DFT results

- ordered Ga0.125Al0.875N (Cm, #8), Mn-on-Al substitution, an ordered alloy, on the 4b site with 4 N neighbours at a mean 1.89 Å: DFT-r2SCAN local moment on the Mn atom (charge 0, in its PAW sphere) 3.59 μB, local moment on the Mn atom (charge -1, in its PAW sphere) 4.28 μB